silicon nitride wet-etch step in which H2O cleaves the Si-N bond of the model cluster Si(NH2)3-NH2 in aqueous solution, no added explicit water, 1 mol L⁻¹ etchant, associative reaction path | DLPNO-CCSD(T)/CBS//B3LYP-D4 plus ωB97M-V/SMD solvation (remark: this method missed its lab check; the change with temperature is unreliable; ωB97M-V's Si-N barriers are far below those from measured etch rates) | log10 of the reaction rate per bond in 1/s from the Eyring equation for pure water at 80 °C -3.1 | log10 of the reaction rate per bond in 1/s from the Eyring equation for pure water at 160 °C -0.9
F-43m phase of AlSb with Mg-for-Al substitution at 6.25% of the Al positions (doping level 1.1×10²¹ cm⁻³), periodic dopant array, charge state q = 0, cell fixed to the undoped r2SCAN+rVV10 lattice, no SOC | HSE06 on r2SCAN geometries (remark: this method missed its lab check) | theoretical doping-induced band gap change between the host-like band edges -0.036 eV
oxygen vacancy (V_O) in amorphous indium tungsten zinc oxide with In:W:Zn = 3:1:2, n = 24 electron-trap sites, EF = E_CBM | HSE (remark: a learned potential made the glass; not checked against measurements; single trapped electrons weren't searched, and may be lower in hybrids) | sites stable in the 0 charge state, as a share of all sites 75 % | sites stable in the +2 charge state, as a share of all sites 25 %
CuAu-I ordered InGaAs2 (P-4m2), Nb on Ga's site, an ordered alloy, in its lowest form at each charge | DD-r2SCAN (remark: not checked against measurements) | lowest principal value of the force dipole tensor at defect charge q = +1, Fermi level at the top of the valence band (positive when it dilates the crystal) 0.7 eV | elastic dipole P_mid (intermediate eigenvalue, positive for outward expansion of the crystal), charge +1, EF = VBM 4.9 eV | largest elastic dipole eigenvalue at charge +1, Fermi energy at the valence-band maximum (positive if the lattice expands) 4.9 eV
isolated Zn adatom at the B-type step (triangular microfacet) on Ru(0001) | transition-state theory on PBEsol (remark: the same calculation in r2SCAN+rVV10 missed its lab check on barriers) | jump rate per path over the step edge to the lower terrace at 25 °C 36000 s⁻¹ | jump rate per path over the step edge to the lower terrace at 100 °C 1.4e+06 s⁻¹ | jump rate per path over the step edge to the lower terrace at 250 °C 8.6e+07 s⁻¹ | jump rate per path over the step edge to the lower terrace at 400 °C 8.6e+08 s⁻¹
HfSiO4 (No. 141), F(O)-Y(Hf), charge -1, spin 1/2, about Cs symmetry, nucleus: Y with 7 O at 2.20 to 2.37 Å and 1 F at 2.34 Å, part of the defect, 4.19 Å from the atom with the most spin | HSE (remark: this charge is never the stable one; the isotropic part lacks core polarization) | smallest-magnitude principal value of the ⁸⁹Y hyperfine tensor -0.04 MHz | intermediate-magnitude principal component of A(⁸⁹Y) -0.05 MHz | largest-magnitude principal value of the ⁸⁹Y hyperfine tensor -0.11 MHz
monoclinic ZrO2 (No. 14), As(O), oxygen site having 4 zirconium neighbours, mean distance 2.21 Å, excess of spin-up over spin-down worth 0 μB at charge +3 and 1 μB at charge +2, charge +2 relaxed to a metastable form | r²SCAN (remark: it has rearranged away from the named sites; one charge is never the lowest (negative U); such values missed their lab check) | Franck–Condon relaxation energy in charge state +3 after a vertical transition from charge state +2 0.79 eV | dimensionless Huang–Rhys coupling constant S for the defect relaxing in charge state +3 from its charge +2 geometry 16 | effective mode energy in charge state +3, one-dimensional +3/+2 configuration coordinate 40 meV | effective mode energy in charge state +2, one-dimensional +3/+2 configuration coordinate 34 meV
amorphous In-Ga-Zn oxide (In:Ga:Zn = 5:1:6), In atom (bonded to 5 O at 2.12 to 2.34 Å), defect-free, quenched sample 6 | LAK on r2SCAN geometries (remark: such values missed their lab check, which had only other elements; a learned potential made the glass) | ¹¹⁵In nuclear quadrupole coupling constant (C_Q) 243 MHz
a-InGaO (In:Ga = 1:5), O atom (bonded to 3 Ga; 2.92 Å from the defect) at an O vacancy holding one H (charge +1; as H on metal; the missing O was bonded to 1 In and 2 Ga; nearest metals Ga at 1.7 Å, In at 2.2 Å, Ga at 2.8 Å, Ga at 3.0 Å and Ga at 3.3 Å) | r²SCAN (remark: such values missed their lab check; a learned potential made the glass; includes a lasting rearrangement of the glass) | ¹⁷O quadrupolar coupling constant C_Q 4.89 MHz | quadrupole asymmetry parameter η 0.81
aqueous SiF3-OSiH3 + HF2⁻ reaction (Si–O cleavage, SiO2 cluster model), 1 additional explicit water molecule(s), etchant 1 mol/L, associative pathway | ωB97M-V/C-PCM//B3LYP-D4 (remark: this method missed its lab check; no saddle was found, so a constrained structure stands in for it; with so few waters the separated reactants lie too high, so the etchant seems too reactive) | first transition-state free energy with respect to infinitely separated reactants (silicon–fluorine bond formation and hydrogen transfer, 25 °C) 32.2 kJ mol⁻¹
rutile SnO2(110) fluorinated to a coverage of 9.3 F atoms/nm², reaction Sn(OCH3)4* → Sn vacancy + Sn(OCH3)4(g) at a top Sn atom (originally bonded to 5 O and 1 F), 1.29 nm^2 surface supercell | rev-vdW-DF2//r2SCAN+rVV10 (remark: not checked against measurements; a state may be metastable; sensitive to the slab's thickness) | energy change on desorption of the etch product 3.11 eV
reaction Hf(NH2)Cp2Cl* → Hf(NH2)Cp2* + Cl* on Hf/N-terminated HfN(100) | harmonic transition-state theory on rev-vdW-DF2 (remark: this method missed its lab check on barriers; a lower minimum than the products' lies just after the saddle) | lg(k_rev/s⁻¹) at 300 °C, site-normalised, unit coverages 9.6
Si3N4 on the polar faces of Al0.25Ga0.75N, N atom (bonded to 1 N at 1.53 Å and 2 Si at 1.81 to 1.86 Å; 0.0 Å from the defect's centre; 3.4 Å into the amorphous Si3N4 from the interface at the N face (000-1) of Al0.25Ga0.75N) at an N dangling bond (backed by two Si) (charge +1; 3.4 Å into the amorphous Si3N4 from the interface at the N face (000-1) of Al0.25Ga0.75N) in a stack | HSE06 ΔSCF (remark: atoms' shifts narrowly missed their lab check; one small model of the interface; the defect has rebonded away from its first site) | N 1s core-level shift (CLS) referenced to the same atom in the defect-free cell 1.56 eV
a-GaZnO (Ga:Zn = 2:1), Zn atom (bonded to 4 O at 1.91 to 2.13 Å), no defects, quench #6 | LAK on r2SCAN geometries (remark: such values missed their lab check; a learned potential made the glass; the sign means little, as η is near 1) | ⁶⁷Zn quadrupolar coupling constant C_Q 33.8 MHz
CdTe, Cl(Te)-Na(Cd), charge 0, atom: Cl with 1 Na at 2.69 Å and 3 Cd at 2.86 to 2.88 Å, part of the defect | PBEsol ΔSCF on r2SCAN geometries (remark: such values missed their lab check, which had only other elements) | Cl 2p BE shift referenced to the chlorine-on-tellurium defect with charge +1 -0.06 eV
a-GaZnO (Ga:Zn = 1:5), Zn atom (bonded to 4 O at 1.97 to 2.15 Å), no defects, quench #5 | r2SCAN with semicore states (remark: such values missed their lab check; a learned potential made the glass) | ⁶⁷Zn quadrupolar coupling constant C_Q 30.3 MHz